First-principles data

- antiperovskite Mn₃AgN: BEEF-vdW (remark: not the ground state) magnetization M 2.03 μB per atom